Crystal; Symmetry; Case; experimental value; Theory; Remark; Result
CuZnHgBTe₄; I-4; -; -; AM05+U; -; calculated smallest direct gap 0.496 eV
SnGe7C4; P3m1; +0.5% uniaxial strain along [11-20]; -; PET-MAD-S 1.6 (machine-learned potential); -; volume 16 Å³ per atom
CaLa₂ZrO₆; R-3; -; -; HSE06; -; calculated band gap 6.0 eV
platinum dioxide; P6₃mc; +2% equibiaxial strain in (0001); unstrained PtO2 (α, P-3m1): highest zone-centre phonon 560 cm⁻¹ (Eg, highest of Raman-active modes only, Raman scattering); r2SCAN+D3(BJ); without LO-TO splitting; highest zone-center phonon 578 cm⁻¹
RbCa₂TaO₅; Immm; -; -; evGW0@r2SCAN; -; calculated band gap 5.5 eV
Ba₂SeH₂; I4/mmm; +0.5% equibiaxial strain in (100); -; PBEsol; -; "energy relative to the unstrained cell 0.303 meV/atom; mean in-plane stress, positive in tension 0.417 GPa"
SrCu₂O₃; Cmmm; -; -; HSE12s; -; calculated band gap 0.0 eV
Li2Mg2TlGaO6; C2; -; -; MACE-MPA-0 (machine-learned potential); -; lowest optical phonon at the zone centre (negative if imaginary) 119.1 cm⁻¹
Al₂SbBi; I-42d; -; -; revPBE0; -; volume 31 Å³ per atom
Pd3Pt3GeSi2; P-6; -; -; BEEF-vdW; -; density of states within about 0.2 eV of the Fermi level 0.204 states/eV per atom
YZrGe; P4/nmm; -; -; PET-OMAD-S (machine-learned potential); -; bulk modulus 80 GPa
Cu6BSn2; Fm-3m; -; -; PBEsol; -; calculated band gap 0.0 eV